Calculated properties

| crystal | system | functional | remark | result |
|---|---|---|---|---|
| clean (100) surface of TiN | Mo(CO)6 adsorbed on a full inhibitor layer of trichloro(propyl)silane (bound by Si(nPr)Cl3 → SiC3H7Cl2* + Cl*; 1.7 per nm²), less one molecule per cell,, at a gas pressure of 10 Pa, in a 1.78 nm² simulation cell | transition-state theory on rev-vdW-DF2//r2SCAN+rVV10 | not checked against measurements; its electronic state is in doubt; with estimated vibrations | lg θ_eq for molecular adsorption at 250 °C, with no reactions considered -5.0 |
| hydroxylated monoclinic HfO2(-111) slab with a terminal OH density of 2.3 nm⁻² and a bridging OH density of 2.3 nm⁻² | MoO2Cl2 adsorbed on a full inhibitor layer of (dimethylamino)trimethylsilane (bound by SiMe3(NMe2) + H* → SiC3H9* + C2H7N; 3.1 per nm²), simulation cell cross-section 1.31 nm² | r2SCAN+rVV10 | not checked against measurements | molecular adsorption energy (negative if bound) -0.39 eV |
| amorphous Si3N4 surface with 4.3 NH2 nm⁻² and 4.3 NH nm⁻² | reaction Mo(CO)6 → Mo(CO)5* + CO at a full inhibitor layer of octylphosphonic acid (bound by OctPO3H2 + NH2* → PC8H18O3* + NH3; 4.3 per nm²), less one molecule per cell,, simulation cell cross-section 1.16 nm² | rev-vdW-DF2//r2SCAN+rVV10 | not checked against measurements; a structure isn't fully relaxed; from a constrained structure, not a true saddle; its edge-sharing tetrahedra may be unusually reactive; one patch of a glass that a learned potential made; the reference layer relaxed to a lower form; the slab has a lower form | apparent activation energy relative to the separated reactants 5.56 eV; E_a from the adsorbed state 5.99 eV; ΔE‡ shift of the TS level by the inhibitor (inhibited − uninhibited, best site on each) 4.89 eV |
| amorphous SiO2 with 4.1×10¹⁴ OH/cm² | reaction O-H* + RuCpEt(CO)2 → O-RuEt(CO)2* + CpH (RuCpEt(CO)2 = dicarbonyl(cyclopentadienyl)(ethyl)ruthenium) at a full inhibitor layer of bis(dimethylamino)dimethylsilane (bound by SiMe2(NMe2)2 + H* → SiC4H12N* + C2H7N; 2.1 per nm²), less one molecule per cell,, at a gas pressure of 10 Pa, in a 1.45 nm² simulation cell | transition-state theory on rev-vdW-DF2//r2SCAN+rVV10 | not checked against measurements; one patch of a glass that a learned potential made; the reference layer relaxed to a lower form; the slab has a lower form; with estimated vibrations | log10(net TOF / s⁻¹) at 150 °C, without competing reactions -18.6; log10(net TOF / s⁻¹) at 250 °C, without competing reactions -15.4; log10(net TOF / s⁻¹) at 350 °C, without competing reactions -13.3 |
| wurtzite-type CoO(0001) surface with a bridging OH coverage of 5.7 nm⁻² (model of the native oxide of Co) | H2 adsorbed on a full inhibitor layer of bis(dimethylamino)dimethylsilane (bound by SiMe2(NMe2)2 + H* → SiC4H12N* + C2H7N; 2.8 per nm²), simulation cell cross-section 1.40 nm² | transition-state theory on optB88-vdW//r2SCAN+rVV10 | r2SCAN+rVV10 missed its lab check on layers' densities and losses; this method nearly closes the oxide's gap | log10 of the rate constant for non-dissociative desorption in s⁻¹ at 150 °C 11.7; log10 of the rate constant for non-dissociative desorption in s⁻¹ at 250 °C 11.7; log10 of the rate constant for non-dissociative desorption in s⁻¹ at 350 °C 11.6; log10 of the rate constant for non-dissociative desorption in s⁻¹ at 450 °C 11.6 |
| Cu2O(100) with 5.6 bridging OH per 100 Å² (model for the native oxide on copper) | reaction Ru(EtCp)2 → C14H17Ru* + H* (by C-H scission, and then H2O leaves to the gas; Ru(EtCp)2 = bis(ethylcyclopentadienyl)ruthenium) at a full inhibitor layer of 3-hexyne (bound by hexyne + H* → C6H11*; 2.8 per nm²), simulation cell cross-section 1.43 nm² | optB88-vdW//r2SCAN+rVV10 | not checked against measurements; from a constrained structure, not a true saddle; the highest top is that of the by-product's leaving | apparent activation energy relative to the separated reactants 1.56 eV; E_a from the adsorbed state 2.50 eV; energy of an earlier top, at which the bonds change (relative to the separated reactants) 1.34 eV |
| Si(110), with one H on each top Si atom | reaction Si-H* + Hf(MeCp)2Me(OMe) → Si-Hf(MeCp)2(OMe)* + CH4 (Hf(MeCp)2Me(OMe) = methoxo(methyl)bis(methylcyclopentadienyl)hafnium), 1.25 nm² cell, gas at 10 Pa | transition-state theory on rev-vdW-DF2//r2SCAN+rVV10 | not checked against measurements | Arrhenius activation energy of the gaseous product's desorption step, 250 °C 0.06 eV; log10 of the desorption rate constant of the gaseous product in s⁻¹ at 250 °C 12.6 |
| clean W(110) | reaction Hf(OtBu)4 → C16H35HfO4* + H* (by C-H scission; Hf(OtBu)4 = tetrakis(tert-butoxo)hafnium) at a full inhibitor layer of butanethiol (bound by BuSH → C4H9S* + ½ H2; 6.1 per nm²), at a gas pressure of 10 Pa, in a 1.48 nm² simulation cell | transition-state theory on optB88-vdW//r2SCAN+rVV10 | not checked against measurements; from a constrained structure, not a true saddle; the final products' energy is unknown; with estimated vibrations | log10(net TOF / s⁻¹) at 150 °C, without competing reactions -74.6; log10(net TOF / s⁻¹) at 250 °C, without competing reactions -61.7; log10(net TOF / s⁻¹) at 350 °C, without competing reactions -53.0 |
| clean Ru(0001) | tetrakis(dimethylamido)hafnium adsorbed on a full inhibitor layer of butyl(dimethylamino)dimethylsilane (bound by SiMe2(nBu)(NMe2) → SiC8H20N* + ½ H2; 1.9 per nm²), less one molecule per cell,, simulation cell cross-section 1.57 nm² | r2SCAN+rVV10 | not checked against measurements; the inhibitors move aside, over an unknown barrier | molecular adsorption energy (negative if bound) -2.38 eV |
| clean Mo(110) | reaction Mo(CO)6 → Mo(CO)6* (between the inhibitors) at a full inhibitor layer of pyridine (bound by pyridine → C5H4N* + ½ H2; 4.6 per nm²), less one molecule per cell,, at a gas pressure of 10 Pa, in a 1.54 nm² simulation cell | transition-state theory on rev-vdW-DF2//r2SCAN+rVV10 | not checked against measurements; from a constrained structure, not a true saddle; other bonds change too; the top may be a constrained point on the way into the layer; with estimated vibrations | log10(net TOF / s⁻¹) at 150 °C, without competing reactions -1.0; log10(net TOF / s⁻¹) at 250 °C, without competing reactions -1.4 |
| a-MoO3 surface (4.1 OH nm⁻²) representing the native oxide of molybdenum | reaction Ru(cymene)(chd) → Ru(cymene)* + chd (Ru(cymene)(chd) = (1,3-cyclohexadiene)(p-cymene)ruthenium), simulation cell cross-section 1.46 nm² | rev-vdW-DF2//r2SCAN+rVV10 | r2SCAN+rVV10 missed its lab check on barriers; a lower path may exist; from a constrained structure, not a true saddle; its electronic state is in doubt; one patch of a glass that a learned potential made | E_a from the adsorbed state 1.64 eV; apparent activation energy relative to the separated reactants 0.05 eV |
| adsorbate-free amorphous Al2O3 | reaction HfCl4 → HfCl3* + Cl* at a full inhibitor layer of aniline (bound by aniline → C6H6N* + H*; 2.7 per nm²), simulation cell cross-section 1.11 nm² | r2SCAN+rVV10 | not checked against measurements; one patch of a glass that a learned potential made; other bonds change too | reaction energy before product desorption, relative to the separated reactants -0.31 eV |
| clean Cu(111) | reaction RuO4 → RuO4* (between the inhibitors) at a full inhibitor layer of thiophene (bound by thiophene → C4H3S* + ½ H2; 4.7 per nm²), at a gas pressure of 10 Pa, in a 1.48 nm² simulation cell | transition-state theory on r2SCAN+rVV10 | not checked against measurements; from a constrained structure, not a true saddle; the inhibitors move aside, over an unknown barrier; the top may be a constrained point on the way into the layer; with estimated vibrations | log10 of the reverse rate constant in s⁻¹ at 250 °C -5.0; log10 of the probability of reaction per gas-surface collision at 250 °C 0.0 |
| Ru(0001) surface covered by disordered RuO2 with 3.8 OH/nm² (Ru native-oxide model) | reaction C6H6N* + H2O → aniline + OH* at a full inhibitor layer of aniline (bound by aniline + OH* → C6H6N* + H2O; 3.8 per nm²), simulation cell cross-section 1.57 nm² | r2SCAN+rVV10 | one patch of a glass that a learned potential made | d_TS(H–N) of the bond formed in the reaction 1.27 Å; d_TS(O–H) of the bond cleaved in the reaction 1.21 Å; minimum possible magnitude of the transition state's imaginary frequency 790 cm⁻¹; zero-point energy of the transition state less that of the separated reactants 0.04 eV |
| bare TaN(100) (cubic, distorted) | reaction Ta(NMe2)5 → Ta(NMe2)4* + NMe2* (Ta(NMe2)5 = pentakis(dimethylamido)tantalum) at a full inhibitor layer of bis(dimethylamino)dimethylsilane (bound by SiMe2(NMe2)2 → SiC4H12N* + C2H6N*; 1.3 per nm²), less one molecule per cell,, at a gas pressure of 10 Pa, in a 1.54 nm² simulation cell | transition-state theory on rev-vdW-DF2//r2SCAN+rVV10 | not checked against measurements; from a constrained structure, not a true saddle; its electronic state is in doubt; the ideal slab's distortion is peculiar to this cell; with estimated vibrations | Arrhenius activation energy of the reaction from the adsorbed state at 250 °C 0.09 eV; log k (base 10, k in s⁻¹) for the surface reaction from the adsorbed state at 250 °C 12.3; log10 of the reverse rate constant in s⁻¹ at 250 °C 11.3; log10(r_fwd / s⁻¹) per site at 250 °C, reverse reaction neglected 4.1 |
| clean Rh(111) | HfCl4 adsorbed on a full inhibitor layer of butanethiol (bound by BuSH → C4H9S* + ½ H2; 7.0 per nm²), simulation cell cross-section 0.99 nm² | rev-vdW-DF2//r2SCAN+rVV10 | not checked against measurements; its electronic state is in doubt; r2SCAN+rVV10's magnetism here may be an artefact | molecular adsorption energy (negative if bound) -0.22 eV |
| clean TiN(100) vs. a-SiO2 with 4.1 OH/nm² | initial uptake of bis(acetylacetonato)dicarbonylruthenium with no inhibitor, at 10 Pa precursor | transition-state theory on rev-vdW-DF2//r2SCAN+rVV10 (no better than guessing on published processes) | this method missed its lab check on sticking probabilities; first steps on ideal surfaces, not a film's selectivity; one patch of a glass that a learned potential made; the limits are for a further step that takes 1 s or no time; the slab has a lower form; this approach missed its lab check on selectivity; uptake on SiO2 is rough; uptake on TiN(100) may be too high | lower-bound estimate of the decadic logarithm of the uptake-rate ratio of TiN(100) to SiO2 at 150 °C 6.8; upper limit of the base-10 logarithm of the uptake rate on TiN(100) relative to SiO2 at 150 °C 12.8 |
| AlN(0001), with NH2 on three in four of the top Al atoms and NH3 on the rest, carrying the product of N-H* + MoO2(acac)2 → N-MoO(OH)(acac)2* | reaction MoO(OH)(acac)2* + H2 → (MoO(OH)(acac)2·H2)* (with its H-H bond parted), simulation cell cross-section 1.00 nm² | r2SCAN+rVV10 | the polar slab has an unscreened field; the precursor's own reaction is doubtful; the reference surface relaxed to a lower form | H-O distance at the transition state (a bond that the reaction forms, shorter of two) 1.21 Å; H-O distance at the transition state (a bond that the reaction forms, longer of two) 1.35 Å; H-H distance at the transition state, for a bond that the reaction breaks 1.10 Å; minimum possible magnitude of the transition state's imaginary frequency 1510 cm⁻¹ |
| monoclinic ZrO2(-111), hydroxylated (4.5 bridging OH per nm²) | reaction Zr(NMe2)4 → Zr(NMe2)4* (between the inhibitors; Zr(NMe2)4 = tetrakis(dimethylamido)zirconium) at a full inhibitor layer of butanethiol (bound by BuSH + OH* → C4H9S* + H2O; 3.0 per nm²), less one molecule per cell,, simulation cell cross-section 1.33 nm² | optB88-vdW//r2SCAN+rVV10 | not checked against measurements | reaction energy before product desorption, relative to the separated reactants -1.91 eV |
| clean Pt(111) | HfCl4 adsorbed on a full inhibitor layer of aniline (bound by aniline → aniline*; 1.8 per nm²), simulation cell cross-section 1.67 nm² | transition-state theory on rev-vdW-DF2//r2SCAN+rVV10 | not checked against measurements; it binds more strongly between the inhibitors; rates may be too high at low temperature; with estimated vibrations | log10 of the rate constant for non-dissociative desorption in s⁻¹ at 150 °C 4.6; log10 of the rate constant for non-dissociative desorption in s⁻¹ at 250 °C 7.0; log10 of the rate constant for non-dissociative desorption in s⁻¹ at 350 °C 8.6 |
| amorphous InGaZnO4 with 6.9 OH per nm² | reaction O-H* + MoF6 → O-MoF5* + HF (with that O pulled off the surface in the product's settled form), 1.16 nm² cell | ωB97M-V//r2SCAN+rVV10 | not checked against measurements; one patch of a glass that a learned potential made; other bonds change too; the slab has a lower form | reaction energy before product desorption, relative to the separated reactants -1.66 eV; reaction energy from the separated reactants to the separated products -0.78 eV; byproduct desorption energy, E_des 0.88 eV |